At the GGA-PBEsol level, the niobium tungsten molybdenum carbide Nb2W3MoC6 (#25) shows a density of states within about 0.4 eV of the Fermi level of 0.455 states/eV per atom, a shear modulus (Hill average) of 214.9 GPa, a Young's modulus (Hill average) of 536.9 GPa and a Poisson's ratio (Hill average) of 0.249.